Ti3B5C in P-62m was studied in DFT (r2SCAN), where its density ρ equals 4.65 g/cm^3, its formation energy with respect to competing phases equals 105 meV per atom, its cohesive energy equals 6.78 eV per atom and its density of states at the Fermi energy equals 0.25 per eV per atom. orthorhombic CdCr3S4 in #31 was studied in DFT (r2SCAN), where its E_form equals -0.7 eV per atom.